compound & symmetry & case & theory & remark & result \\
\hline
low-density amorphous InGaZnO₄ (4.75 g/cm³) & - & Ga atom (bonded to 4 O; 3.02 Å from the defect) at an O vacancy holding one H (charge +1; as H on metal; the missing O was bonded to 2 In and 1 Ga; nearest metals Ga at 1.7 Å, In at 2.2 Å, In at 2.3 Å, Ga at 3.0 Å and Zn at 3.1 Å) & HSE06 on r2SCAN geometries & such values missed their lab check; a learned potential made the glass & quadrupole coupling C_Q of ⁷¹Ga 16.7 MHz \\
the aqueous cleavage of the Si-Br bond of Si(SiH3)3-Br (a cluster model of silicon after a halogen's etch) by water & - & 6 further explicit waters, in pure water, associative path & ωB97M-V/SMD//B3LYP-D4 & this method missed its lab check; no saddle was found, so a constrained structure stands in for it & Gibbs energy of the first transition state relative to the separated reactants (Si-O forms, 25 °C) 25.6 kJ/mol \\
α-cristobalite SiO₂(101) at a hydroxyl coverage of 4.9 nm⁻² (one OH per silanol Si) & - & reaction In-O-H* + InMe3 → In-O-InMe2* + CH4 (next cycle's ligand exchange; following O-H* + InMe3 → O-InMe2* + CH4 and then O-InMe2* + H2O → O-InMe(OH)* + CH4 and then O-InMe(OH)* + H2O → O-In(OH)2* + CH4; the grafted In is bonded to one O and one OH of the surface), cell area 1.63 nm² & transition-state theory on r2SCAN+rVV10 & this method missed its lab check on barriers; the reference surface relaxed to a lower form; the starting fragment isn't quite the equation's & log10 of the rate constant of crossing the barrier in s⁻¹ (from the adsorbed state, 300 °C) 6.7; log10 of the rate constant of crossing the barrier in s⁻¹ (from the adsorbed state, 400 °C) 7.4 \\
cubic gold & Fm3̄m, no. 225 & P_Au at the (111) intrinsic stacking fault & r2SCAN (VASP) & this method missed its lab check; a lower structure may be missing & change in the fault energy per 1% of sites (estimated for a dilute random solution) -5.1 mJ/m² \\